Computed values

compound  method  remark  energy of the segregated solute minus that at its most stable site in bulk Ru [eV]
N transport along the (20-21)/[1-210] symmetric tilt grain boundary in hexagonal close-packed Ru  DFT-PBEsol  the same calculation in r2SCAN missed its lab check  -1.32